DFT results

Calculations on Ni7Al2Pb2 in P-6m2 with MACE-MPA-0 (machine-learned potential) yield a bulk modulus of 126 GPa.
Calculations on Ga4SeTe5 in R-3m, No. 166 with optB88-vdW yield a density of states within about 0.2 eV of the Fermi level of 0.412 states/eV per atom.
With PBE+U, we obtain for Ag2CrTa6O18 in C2/m, No. 12 a formation energy of -2.81 eV/atom.
With GGA-PBE, we obtain for a sheet of Sb2SSeTe (+4.5% biaxial strain in its plane) an energy relative to the unstrained cell of 28.97 meV/atom and a mean in-plane stress, positive in tension of 3.268 N/m.
Calculations on NiAs-type FeSe ((0001) in-plane biaxial strain of -0.75%) with GGA-PBE yield a net magnetic moment of 1.13 μB/atom.
Calculations on MnCr2O4 in I4_1md, No. 109 ((100) in-plane biaxial strain of -1.5%) with GGA-PBEsol yield a largest spin moment on one atom of 4.181 μB, an energy relative to the unstrained cell of 3.820 meV/atom and a mean in-plane stress, positive in tension of -3.636 GPa.
With PET-OMat-S (machine-learned potential), we obtain for ZrTiNb2N4 in R3m, No. 160 a formation energy of -1.35 eV/atom.
Calculations on alpha-quartz SiO2 in P3_221, No. 154 with GGA-PBEsol yield a lattice constant a of 4.958 Å, a lattice constant c of 5.453 Å, a density of 2.578 g/cm³, a mean distance to the nearest neighbour of 1.621 Å and a shortest distance from Si to another atom of 1.621 Å. In the lab, SiO2 (P3221) shows a = 4.913, c = 5.405 Å (α-quartz) and a density of 2.65 g/cm³ (α-quartz (low quartz)).
Calculations on Hf2NbCN2 in I4mm, No. 107 (keeping the Hf2ZrCN2 lattice) with GGA-PBEsol yield a density of states within about 0.2 eV of the Fermi level of 0.305 states/eV per atom, a Drude plasma energy (mean over directions) of 6.510 eV, a Drude plasma energy (in the basal plane) of 7.576 eV, a Drude plasma energy (along c) of 3.517 eV, a resistivity times mean free path, ρλ (mean over directions) of 9.183 10⁻¹⁶ Ω m² and a resistivity times mean free path, ρλ (in the basal plane) of 7.028 10⁻¹⁶ Ω m².
Calculations on Na3CuO2 in Ibam (-0.8% biaxial strain in the (001) plane) with GGA-PBEsol yield a lattice constant a of 5.239 Å, a lattice constant b of 10.37 Å, a lattice constant c of 5.946 Å, a density of 3.383 g/cm³, a mean distance to the nearest neighbour of 2.094 Å and a shortest distance from Cu to its first shell of neighbours of 1.865 Å.
With revPBE, we obtain for LaYTi2O6 in Fm-3m, No. 225 a density of states within about 0.2 eV of the Fermi level of 0.438 states/eV per atom.
With GGA-PBEsol, we obtain for LiAg2Al in Fm-3m a bulk modulus of 86 GPa.
With GGA-PBE, we obtain for AuAlO2 in R-3m a formation energy of -1.89 eV/atom.
Calculations on SnGe3O8 in Cmmm, No. 65 (uniaxially strained by -4.5% along [001]) with PBE0@PBE yield a calculated band gap of 3.80 eV.
Calculations on spinel MgGa2O4 in Fd-3m, No. 227 ((001) in-plane biaxial strain of +1.5%) with revPBE yield an energy relative to the unstrained cell of 2.460 meV/atom and a mean in-plane stress, positive in tension of 2.374 GPa.
Calculations on FeCo2Cu in P4/mmm, No. 123 (keeping the FeCo2Pd lattice) with GGA-PBEsol yield a net magnetic moment of 1.55 μB/atom.
Calculations on Y2Sc3Al2N7 in R3m (-0.5% biaxial strain in the (0001) plane) with PET-MAD-S 1.6+D3(BJ) (machine-learned potential) yield a volume of 11.1 Å³/atom.
Calculations on HfW in Cmmm, No. 65 with GGA-PBE yield a volume of 18.4 Å³/atom.
With GGA-PBEsol, we obtain for LiAgP2S6 in C2, No. 5 ((010) in-plane biaxial strain of -1.5%) a mean electron effective mass of 1.89 m_e.
With PBE0@PBE, we obtain for GaAlN2 in P3m1, No. 156 (ordered P3m1 structure with 50% unlike-atom pairs) a calculated band gap of 4.66 eV.
With r²SCAN, we obtain for VPd3 in Fmmm a net magnetic moment of 0.00 μB/atom.
Calculations on CaBe3O4 in P-62c, No. 190 with GGA-PBE yield a calculated smallest direct gap of 3.887 eV.
With GGA-PBEsol, we obtain for KBiHf2O6 in P4/mmm a mean electron effective mass of 0.43 m_e.
With PET-MAD-S 1.6 (machine-learned potential), we obtain for SrPd2As2 in I4/mmm (at 4 GPa) (remark: without LO-TO splitting) a highest zone-center phonon frequency of 223 cm-1.